DFT results

Calculations on Hf3Ge3N8 (R-3m) (+1.5% biaxial strain in the (11-20) plane) with r²SCAN yield a unit-cell parameter c of 15.57 angstrom, a volumetric mass density of 8.641 g cm⁻³, a mean nearest-neighbour (NN) spacing of 2.039 angstrom, a minimum first-shell distance around Hf of 2.017 angstrom, a maximum first-shell Hf–neighbour separation r_max of 2.194 angstrom and an out-of-plane strain normal to (11-20) of -1.150 %.
With MS2, we obtain for GaCuHf4 (I422) (using the Ta4CuGa cell parameters) a density of states within about 0.2 eV of the Fermi energy of 1.037 states/eV per atom.
With PET-MAD-S 1.6+D3(BJ) (machine-learned potential), we obtain for Al2S3 (Cm) a frequency of the highest optical mode at Γ in the computed cell of 538.1 cm⁻¹.
Calculations on W4ZrSc (F-43m) with SCAN yield a volume per atom of 18.1 Å³ per atom.
Calculations on PbTiS2Se2 (P3m1) with rVV10 yield a heat of formation of -0.60 eV atom⁻¹.
With WC, we obtain for Cd3ZnBa2O6 (C2) a m_e* of 0.23 m_e.
Calculations on AlNi2Pd (P4/mmm) with rSCAN yield a density of states within about 0.2 eV of the Fermi energy of 0.647 states/eV per atom, an avg. Fermi velocity v_F of 3.162 10⁵ m/s, a spin polarization around the Fermi energy of -66.03 % and a maximum local spin moment of 0.411 μB.
With HSE06+D3, we obtain for SnHf2Se6 (P-3m1) (biaxial ε_∥ = +1%, (0001) plane) a lattice parameter a of 3.801 angstrom, a unit-cell parameter c of 18.95 angstrom, a volumetric mass density of 6.649 g cm⁻³, a mean nearest-neighbour (NN) spacing of 2.681 angstrom, a minimum first-shell distance around Hf of 2.673 angstrom and a maximum first-shell Hf–neighbour separation r_max of 2.674 angstrom.
Calculations on ScKO2 (P6_3/mmc) (using the KLuO2 cell parameters) with GGA-PBEsol (remark: without LO-TO splitting) yield a highest optical phonon frequency at Γ of 534 cm⁻¹.
Calculations on ZrMoRu (I4mm) with GGA-PBEsol (remark: without LO-TO splitting) yield a highest optical phonon frequency at Γ of 240 cm⁻¹.
Calculations on KSrRhH6 (F-43m) (+1% biaxial strain in the (110) plane) with GGA-PBEsol yield a lowest Γ-point phonon frequency excluding acoustic modes (imaginary reported as negative) of 114.9 cm⁻¹, a mean electronic dielectric constant ε_∞ of 3.710 and a direction-averaged n(0) of 1.926.
Calculations on Ga2NiPtCa (I-4m2) with HSE (remark: without LO-TO splitting) yield a highest optical phonon frequency at Γ of 239 cm⁻¹.
Calculations on CaMg2I6 (C2/m) with DFT-LDA yield a calculated smallest direct gap of 3.236 eV.
With rev-vdW-DF2, we obtain for ZnMgLi2As2 (P-4m2) a heat of formation of -0.63 eV atom⁻¹.
With r2SCAN+D3(BJ)-ATM, we obtain for WMoSc2Mg2O8 (C2/m) (+1.5% axial strain along [010] at fixed cross-section) (remark: not the ground state) a net spin moment of 0.00 μB/atom.
With r2SCAN+D4, we obtain for Zn2Cd4Se3STe2 (C2) a calculated bandgap energy of 0.99 eV.
Calculations on RbKCs2S2 (P-4m2) with GGA-PBEsol (remark: without LO-TO splitting) yield a highest optical phonon frequency at Γ of 178 cm⁻¹.
With GGA-PBEsol, we obtain for AlIn2BAs4 (Amm2) a shear modulus (VRH average) of 34.78 GPa, an E_Hill of 89.41 GPa, a ν (Hill average) of 0.285, an empirically estimated Vickers hardness of 5.252 GPa, a longitudinal wave speed c_L in a polycrystal of 4.726 km/s and a v_t (polycrystal) of 2.591 km/s.
Calculations on BiInLi2Te4 (P2/m) with AM05 yield a calculated bandgap energy of 0.00 eV.
Calculations on GaNb2AlSb2 (P-4m2) with GGA-PBEsol yield a lowest Γ-point phonon frequency excluding acoustic modes (imaginary reported as negative) of 100.1 cm⁻¹.
With r2SCAN+D3(BJ), we obtain for InGaAsBi (I2_12_12_1) a calculated bandgap energy of 0.00 eV.
With PET-OMat-S (machine-learned potential), we obtain for Y2In2AlN5 (R-3m) a shear modulus (VRH average) of 75.02 GPa, an E_Hill of 194.9 GPa, a single-crystal elastic constant C11 of 280.2 GPa, a single-crystal elastic constant C12 of 122.8 GPa, a single-crystal elastic constant C13 of 82.18 GPa and a single-crystal elastic constant C33 of 322.1 GPa.
With SevenNet-l3i5 (machine-learned potential), we obtain for InY2O (R-3m) a heat of formation of -1.48 eV atom⁻¹.
With r2SCAN+D3(BJ), we obtain for Sb2O2Se (P2_1/m) a heat of formation of -0.91 eV atom⁻¹.
Calculations on Bi2Ca2Sr2S (I4/mmm) (-4.5% axial strain along [001] at fixed cross-section) with GGA-PBEsol (remark: without LO-TO splitting) yield a highest optical phonon frequency at Γ of 395 cm⁻¹.
Calculations on CaAuH3 (R3m) with GGA-PBEsol (remark: doubtful: the gap is so narrow that the bands may be crossed or inverted) yield a calculated smallest direct gap of 2.010 eV.
Calculations on 3R delafossite CuYO2 (-2% uniaxial strain parallel to [11-20]) with r2SCAN+D3(BJ) yield a volume per atom of 15.0 Å³ per atom.
With PET-MAD-S 1.6 (machine-learned potential), we obtain for LuTeF (R-3m) a lowest Γ-point phonon frequency excluding acoustic modes (imaginary reported as negative) of 30.10 cm⁻¹.
With TPSS, we obtain for Cu2Nb (I4/mmm) a calculated bandgap energy of 0.00 eV.
Calculations on BaSrSSe (R3m) with HSE yield a volume per atom of 31.8 Å³ per atom.
With GGA-PBEsol, we obtain for MgSrPO4F (C2/c) a calculated bandgap energy of 5.43 eV.
With r2SCAN+SOC, we obtain for GaCu3Ti2 (P4/mmm) (using the Ti2Ru3Ga cell parameters) (remark: doubtful) a density of states within about 0.2 eV of the Fermi energy of 0.484 states/eV per atom.